Within r²SCAN+D3(BJ), half-Heusler LiGaSi is found to have a computed maximum bandgap in the neighbourhood of the Fermi energy of 0.291 eV and a computed energy separation between the highest filled and lowest empty states of 0.291 eV.
Within PBE0-1/3, orthorhombic CsKMgSnS4 in I222 is found to have a computed bandgap energy of 4.94 eV.